Compound  Symmetry  Theory  Remark  Result  lab value
Ca4AuGe3  Pmm2  DFT-r2SCAN  -  worst-axis resistivity scaling figure of merit ρ0 × λ 71.5 ×10⁻¹⁶ Ω m²  -
Ga₄IrLaRh₂  R-3m  DFT-r2SCAN  -  5d-projected electron count per La site in the occupied bands 2.1; centre of gravity of the occupied La 5d states with respect to the Fermi energy -1.94 eV; 4f-projected electron count per La site in the occupied bands 0.1; centre of gravity of the occupied La 4f states with respect to the Fermi energy -1.53 eV; 4d-projected electron count per Rh site in the occupied bands 8.4; centre of gravity of the occupied Rh 4d states with respect to the Fermi energy -2.61 eV  -
CMn₂SiZr  Cmcm  DFT-r2SCAN  -  logarithmic derivative of the magnetic moment with respect to volume 2.59; bulk modulus B 159 GPa  -
Ca₂Ge₃Pt₇Sc  I-4m2  DFT-r2SCAN  -  4p-projected electron count per Ge site in the occupied bands 3.1; centre of gravity of the occupied Ge 4p states with respect to the Fermi energy -3.88 eV  -
Ag2CrO4  Fddd  DFT-r2SCAN  -  me*[010] 0.74 m0; electron effective mass along a 1.5 m0; electron effective mass along c 2.3 m0  -
BLiSi₂  P4₂/nmc  DFT-r2SCAN  -  compression modulus 109 GPa  -
HoMn4Al8  I4/mmm  DFT-r2SCAN  -  density of states at the Fermi level 0.29 per eV per atom  -
Y3Ag3Zn8  Immm  DFT-r2SCAN  -  Im ε_inter at ħω = 3 eV 6.8; Im ε_inter at ħω = 5 eV 7.0  -
InNOZn  Pmc2₁  DFT-r2SCAN  -  formation enthalpy -0.8 eV atom⁻¹  -
Cu₄Ni₁₅Ta  P4/mmm  DFT-r2SCAN  -  shortest Ni–Cu distance 2.46 Å; NN Ni–Ni separation 2.46 Å; shortest Ta–Ni distance 2.51 Å  -
Al₂S₄Zn  I-4  DFT-HSE06  -  computed band-gap energy 4.3 eV  Al2S4Zn (layered hexagonal): band gap = 4.36 eV
La2NiMnO6  P21/c  r2SCAN+U  -  B/G 2.05; speed of longitudinal sound waves 6.31 km/s; speed of sound (transverse waves) 3.43 km/s; Debye velocity 3.83 km/s; ΘD 503 K; minimum lattice thermal conductivity 1.4 W m-1 K-1  -
Al₂LiPd  Fm-3m  DFT-r2SCAN  -  compression modulus 115 GPa  -
Ba₃FeS₆U  R-3c  r2SCAN+rVV10  -  maximum integrated spin magnetization within an atomic sphere 3.50 μB; altermagnetic stabilisation energy, min E_other − min EAM -74 meV per magnetic atom  -
AlPaPt₂  P6₃/mmc  DFT-r2SCAN  -  Im ε_inter at ħω = 3 eV 11; Im ε_inter at ħω = 5 eV 10  -
SrSnTeSe  Pmm2  r2SCAN+rVV10  -  DOS-weighted average of E − E_VBM over occupied Te 5p states -2.45 eV; 4p-projected electron count per Se site in the occupied bands 4.8; DOS-weighted average of E − E_VBM over occupied Se 4p states -2.67 eV  -
SbSn₂Zr₈  C2/m  DFT-r2SCAN  -  computed band gap with SOC 0.00 eV  -
EuF₈Li₂Y  I-4  DFT-r2SCAN  -  computed Eg (direct) 1.07 eV  -
Ca₃Sr₄Zn₂  C2/m  DFT-r2SCAN  metallic, and in good metals electrons carry most of the heat  B/G 2.53; speed of longitudinal sound waves 3.13 km/s; speed of sound (transverse waves) 1.59 km/s; Debye velocity 1.78 km/s; ΘD 153 K; minimum lattice thermal conductivity 0.29 W m-1 K-1  -
HPaS₅Sr₂  Cmc2₁  r2SCAN shifted to the HSE06 gap  -  RI at 589 nm (along a) 2.56; refractive index n along [010] at λ = 589 nm 2.59; refractive index along the c axis at 589 nm 2.38  -
Ge₄Sn₂Te₇  R-3m  r2SCAN+rVV10  -  computed band gap with SOC 0.00 eV  -
BaNpO₄(OH)·H₂O  P-1  DFT-r2SCAN  -  modulus of rigidity 21.3 GPa; elastic modulus (E) 55.8 GPa; Poisson's ratio 0.31; density 5.45 g cm⁻³; bulk modulus B 44.9 GPa; A^U 1.5  -
CuGa₈Mg₂  P4/mmm  DFT-r2SCAN  -  Vzz(Mg) 0.27 ×10²¹ V/m²; asymmetry parameter of the electric field gradient at Mg 0.00; magnitude of CQ(Mg) 1.30 MHz; highest NQR transition frequency for Mg 0.390 MHz; Vzz(Cu) 0.55 ×10²¹ V/m²; asymmetry parameter of the electric field gradient at Cu 0.00  -
Hf2ZrSb  Cmcm  DFT-r2SCAN  -  unscreened plasma energy of the conduction electrons 3.57 eV; lowest of the three principal unscreened plasma energies 2.39 eV; energy of the lowest plasmon mode 17.19 eV; plasmonic figure of merit −ε′/ε″ at 633 nm 0.06; fraction of incident sunlight absorbed by an opaque specimen 46 %; visible light transmission (VLT) through a 10 nm film 31 %  -
CaIn₅Ir₂  Immm  DFT-r2SCAN  -  CIELAB lightness 79; redness (a*) -1; b* 7; CIELAB chroma 7  -
C₂₂H₁₆F₆O₂S₂  P-1  r2SCAN+rVV10  -  C24 0.3 GPa; C25 -1.8 GPa; C26 -0.7 GPa; C34 1.5 GPa; C35 -0.4 GPa; C36 1.3 GPa  -
AgCsSe₃U  Cmcm  r2SCAN+rVV10  -  DOS-weighted average of E − E_VBM over occupied U 5f states -0.92 eV; 4p-projected electron count per Se site in the occupied bands 4.6; DOS-weighted average of E − E_VBM over occupied Se 4p states -2.74 eV  -
Cu₂InSe₄Sn  I-42m  r2SCAN+rVV10  -  CIELAB lightness 60; redness (a*) -4; b* 2; CIELAB chroma 5  -
AsS₃Sc₆Se₂  C2/m  DFT-r2SCAN  -  CIELAB lightness 58; redness (a*) 21; b* 14; CIELAB chroma 26  -
AgAl₃Ge₂Y₃  P-62m  DFT-r2SCAN  metallic, and in good metals electrons carry most of the heat  electron thermal conductivity ke at 300 K (WF law) 13 W m-1 K-1; B/G 1.78; speed of longitudinal sound waves 5.28 km/s; speed of sound (transverse waves) 2.99 km/s; Debye velocity 3.33 km/s; ΘD 363 K; minimum lattice thermal conductivity 0.84 W m-1 K-1  -
Pd₅SY  P4/mmm  DFT-r2SCAN  -  Vzz(Y) 0.21 ×10²¹ V/m²; asymmetry parameter of the electric field gradient at Y 0.00; Vzz(S) 4.77 ×10²¹ V/m²; asymmetry parameter of the electric field gradient at S 0.00; magnitude of CQ(S) 8.00 MHz; highest NQR transition frequency for S 4.00 MHz  -
C₁₂H₂₀Cl₂N₂OPt  P-1  r2SCAN+rVV10  -  2p-projected electron count per N site in the occupied bands 3.8; DOS-weighted average of E − E_VBM over occupied N 2p states -6.72 eV; 1s-projected electron count per H site in the occupied bands 0.7; DOS-weighted average of E − E_VBM over occupied H 1s states -5.78 eV; 5d-projected electron count per Pt site in the occupied bands 8.6; DOS-weighted average of E − E_VBM over occupied Pt 5d states -1.37 eV  -